1. defect complex of an oxygen vacancy and an added sulfur atom near the a-HfO2/a-In2O3 heterointerface, 2.0 Å into the amorphous HfO2 from interface 1: r²SCAN (remark: one site in one model; a metastable level in HSE06; the same calculation in HSE06 missed its lab check) thermodynamic transition level ε(+1/0) relative to the valence band maximum of amorphous In2O3 1.09 eV